{"formula": "ScInN2", "sg": "Pmmn", "case": "(010) surface, 9.2 Å film", "xc": "DFT (PBE)", "surface energy [J/m2]": 0.87}
{"formula": "ZrNb3", "sg": "#65", "case": "(010) slab, 9.6 Å film", "xc": "MACE-MPA-0 (machine-learned potential)", "surface energy [J/m2]": 1.72}
{"formula": "K2NaCl3", "sg": "#139", "case": "(110) slab, 12.4 Å film", "xc": "DFT (PBE)", "surface energy [J/m2]": 0.09}
{"formula": "zinc-blende MgTe", "case": "(110) slab, 9.2 Å film", "xc": "DFT (PBE)", "surface energy [J/m2]": 0.31}
{"formula": "CrPAs", "sg": "#12", "case": "(100) slab, 3.6 Å film", "xc": "DFT (PBE)", "remark": "doubtful: it includes the strain energy of another functional's geometry", "surface energy [J/m2]": 1.17}
{"formula": "Heusler LiPd2Ge", "sg": "#225", "case": "(110) slab, 8.5 Å film", "xc": "DFT (PBE)", "remark": "doubtful: it includes the strain energy of another functional's geometry", "surface energy [J/m2]": 0.91}
{"formula": "BaTl2", "sg": "P63/mmc", "case": "(11-20) surface, 10.5 Å film", "xc": "DFT (PBEsol)", "surface energy [J/m2]": 0.65}
{"formula": "ZnO", "case": "(10-10) slab, 8.5 Å film", "xc": "rigid-ion Morse (force field)", "surface energy [J/m2]": 1.22}
{"formula": "B1 InN", "case": "(001) slab, 7.0 Å film", "xc": "DFT (LDA)", "remark": "doubtful: it includes the strain energy of another functional's geometry", "surface energy [J/m2]": 1.07}
{"formula": "Ti3Nb3Bi2", "sg": "#155", "case": "(10-10) slab, 10.8 Å film", "xc": "DFT (r2SCAN)", "remark": "doubtful: it includes the strain energy of another functional's geometry", "surface energy [J/m2]": 1.50}
{"formula": "In2BAlN4", "sg": "#82", "case": "(100) slab, 6.8 Å film", "xc": "DFT (PBEsol)", "surface energy [J/m2]": 2.34}
{"formula": "ordered Sc0.75Al0.25N", "sg": "#12", "case": "(010) slab, 4.7 Å film", "xc": "PET-OMAD-S (machine-learned potential)", "surface energy [J/m2]": 3.00}